| formula | symmetry | case | method | V/N [Å^3/atom] |
|---|---|---|---|---|
| Ti3Nb3Ge4 | Amm2, No. 38 | ε_biax = +2% in the (001) plane | PBEsol | 16.4 |
| Ba2Fe2Rh2As3P | C2 | at 4.5 GPa | MACE-MPA-0 (machine-learned potential) | 19.5 |